## amorphous Si3N4 with 4.3 NH2 and 4.3 NH per nm², etch step (*N)3SiF + HCl(g) → (*N)2SiClF + *NH (HCl breaking the Si-N back bond), at the Si that starts bonded to F at 1.61, N at 1.74, N at 1.74 and N at 1.75 Å, whose 1.74 Å bond breaks, 1.16 nm² cell
HSE06-D3(BJ)//r2SCAN+rVV10 results
remark: r2SCAN+rVV10 missed its lab check on barriers; a higher saddle may lie on the way; a proton is already shared or passed in the adsorbed state; its edge-sharing tetrahedra may be unusually reactive; one patch of a glass that a learned potential made; one site of one small amorphous model; the saddle covers only a later part of the step; the surface is metastable, as it has a lower form
reaction barrier measured from the adsorbed initial state: 2.37 eV

## bare Ru(0001), ordered monolayer of the amine C10H6F17N (R-NH2 → RNH2*, R = 1H,1H,2H,2H-perfluorodecyl), 2.27 molecules per nm², 1 per cell
optB88-vdW on rev-vdW-DF2 geometries results
remark: this kind of calculation missed its lab check; such changes were mostly too negative; noisy by about 0.05 eV
work function change upon coating: -1.07 eV

## B-doped silica glass with B/Si = 4/15 (simulated as Si₃₀B₈O₇₂), one He atom, site of lowest insertion energy in one supercell, nearest atom of the unperturbed glass 3.28 Å from its center, tightest contact He–O 3.28 Å
rev-vdW-DF2 on r2SCAN+rVV10 geometries results
remark: not checked against measurements; the glass is a bond-switching model
solution energy E_sol (gas-phase reference, negative = bound): -0.06 eV

## Ga₂O₃ in the amorphous state, reaction Ga-O + HF → Ga-F + H-O of one molecule with one Ga-O bond, attack on the Ga of an GaO4 unit at one 1.79 Å bond chosen for a low saddle point, leaving O shared by 2 Ga with a bridging angle of 103°
PBE0-D3(BJ) on r2SCAN+rVV10 geometries results
remark: a learned potential made the glass
calculated zone-center band gap of the bare supercell before adding the molecule: 4.58 eV
calculated HOMO–LUMO gap of the reactant-complex cell at Γ: 4.60 eV

## amorphous Ga-Zn-O with Ga:Zn = 1:1, Ga atom (bonded to 4 O; 3.44 Å from the defect) at interstitial H (charge -1; as a hydroxyl; nearest metals Ga at 2.5 Å, Ga at 2.6 Å, Zn at 2.6 Å, Zn at 2.9 Å and Zn at 3.4 Å)
HSE06 on r2SCAN geometries results
remark: such values missed their lab check; a learned potential made the glass; metals trap two of the electrons; includes a lasting rearrangement of the glass
NQCC C_Q for Ga-71: 21.1 MHz

## 4H-carborundum in P6₃mc, nickel interstitial (Niᵢ), 4H, Q = +1, 1 unpaired e⁻, carrier–phonon scattering omitted, trace/3 of the tensor
r2SCAN + T-matrix and Boltzmann transport results
remark: this method missed its lab check on dopants that give free carriers; the defect's scattering is probably a little low; leaves out scattering by the defect's spin or reorientation; rough, as its electronic state depends on the k-points
lattice thermal conductivity at room temperature for a defect concentration of 1 × 10¹⁷ cm⁻³: 426 W/m-K
lattice thermal conductivity κL (300 K, 1e18 defects/cm³): 408 W/m-K
lattice heat conductivity for 1 × 10¹⁹ defects per cubic centimeter at room temperature: 318 W/m-K
phonon thermal conductivity at room temperature and a defect density of 1 × 10²⁰ cm⁻³: 159 W/m-K

## the gas-phase dissociative ionization e⁻ + TiCl3(Me-amd) → TiCl3 + Me-amd⁺ (rearranged) + 2 e⁻, Me-amd: N,N'-dimethylacetamidinato
r2SCAN-D4//ωB97X-D3(BJ) results
remark: not checked against measurements
Eth (thermochemical, 0 K): 11.89 eV

## amorphous In-Zn oxide (In:Zn = 1:5), 12 O atoms (those within 4 Å of the defect) at interstitial H (charge -1; as H on metal; nearest metals In at 1.8 Å, Zn at 1.8 Å, Zn at 2.8 Å, Zn at 2.9 Å and Zn at 3.0 Å)
r2SCAN meta-GGA results
remark: not checked against measurements; a learned potential made the glass; usually not the lowest form at this charge; without the cell's charged background, about 0.2 eV higher per unit of positive charge
site-averaged initial-state O 1s CLBE shift relative to the same sites without the defect: -0.20 eV

## amorphous In-Ga-O with In:Ga = 1:2, Ga atom (bonded to 5 O; to 4 O without the defect; 3.46 Å from the defect) at interstitial H (charge +1; as a hydroxyl; nearest metals Ga at 2.3 Å, Ga at 2.7 Å, In at 2.7 Å, Ga at 2.8 Å and Ga at 2.9 Å)
LAK on r2SCAN geometries results
remark: such values missed their lab check; a learned potential made the glass; includes a lasting rearrangement of the glass
NQCC C_Q for Ga-71: -11.8 MHz

## TiTaN₂ in I4₁/amd, bismuth replacing tantalum (Bi_Ta), atomically ordered alloy
r2SCAN meta-GGA results
Bader charge on Bi: 1.69 e
local magnetic moment on Bi: 0 μB
trace of the relaxation volume tensor: 13.0 Å3
closest Bi-N contact: 2.30 Å

## HfSiO4 in I41/amd, N on O's site next to N on O's site, charge -1, spin 1/2, about C1 symmetry, nucleus: Hf with 7 O at 2.10 to 2.34 Å and 1 N at 2.19 Å, 4.74 Å from the atom with the most spin
DD-PBE0 on HSE06 geometries results
remark: this charge is never the stable one
atomic spin population (Voronoi partitioning): 0.010 electrons

## indium gallium zinc oxide in P2/m, complex formed by the fluorine interstitial and tungsten replacing indium (Fᵢ–W_In), with an ordered cation distribution, In sublattice site surrounded by 6 O at 2.19 Å on average, net spin moment 0 μB when the charge is +2 and 1 μB when it is +1, in a metastable geometry when it is +1
HSE06 + one-dimensional multiphonon theory results
remark: near or past the s-wave limit, so it only shows fast capture; such values missed their lab check badly, and real capture can be far faster
direct MPE electron capture cross section at 150 K (initial charge +2): 5.7e-14 cm²

## Zr substituting for Al at the Σ5 (310)[001] symmetric tilt grain boundary in CsCl-type RhAl, one solute atom per 0.84 nm²
RPBE results
remark: not checked against measurements
effect of solute on work of separation, per solute atom, Rice-Wang (positive = cohesion-enhancing, negative = embrittling), ground-state solute site on either fracture surface: 0.22 eV

## gaseous NiF(acac), name: (acetylacetonato)fluoronickel
G0W0@ωB97X-D3(BJ)//ωB97X-D3(BJ) results
remark: not checked against measurements
IE of occupied level 25, numbered from the top with degenerate levels merged: 14.8 eV
IE of occupied level 26, numbered from the top with degenerate levels merged: 15.2 eV
IE of occupied level 27, numbered from the top with degenerate levels merged: 15.3 eV
IE of occupied level 28, numbered from the top with degenerate levels merged: 15.5 eV
IE of occupied level 29, numbered from the top with degenerate levels merged: 15.5 eV
IE of occupied level 30, numbered from the top with degenerate levels merged: 15.8 eV

## zinc blende indium monoarsenide in F-43m, titanium replacing indium (Ti_In), in the q = +1 charge state
PBEsol (partly with r2SCAN force constants) + T-matrix results
remark: not checked against measurements; the defect's scattering is probably a little low; a charged defect's resonance can depend on the cell's size; the host's gap nearly or wholly closes in this functional
lowest resonant phonon-scattering frequency, sharp or broad, from the scattering phase shifts: 1.8 THz

## Cl ingress at the Al-terminated (110) face of Al₃Ti, Cl at 1.4 atoms/nm², initial state the most stable surface site, final state the most stable site 2.15–5 Å beneath the surface
rev-vdW-DF2 + harmonic transition-state theory results
remark: not checked against measurements; the saddle leads to a state with a displaced host atom
decimal logarithm of the rate constant k in reciprocal seconds at 200 °C: -45.8
decimal logarithm of the rate constant k in reciprocal seconds at 300 °C: -35.8
decimal logarithm of the rate constant k in reciprocal seconds at 400 °C: -28.7